Computed values

crystal; symmetry; method; remark; formation energy from the elements [eV per atom]
Rb₂InBiBrCl₅; No. 1; PBEsol; -; -1.4
YCuHf₂N₄; No. 63; r²SCAN; -; -1.5
Ti₃Nb₂C₄; No. 12; r²SCAN+SOC; doubtful: it includes the strain energy of another functional's geometry; -0.9
AuCu₂Sn; No. 38; LDA; doubtful: it includes the strain energy of another functional's geometry; 0.0
CoNiCuAl2; P3m1; LDA; doubtful: it includes the strain energy of another functional's geometry; -0.3
RuPt₅Ag₄Cu₄; No. 1; r²SCAN; -; 0.0
Na3Sr3Sb2Bi; P-62m; PBEsol; -; -0.8
BaNi₂SnSb; No. 129; HSE06; doubtful: it includes the strain energy of another functional's geometry; -0.5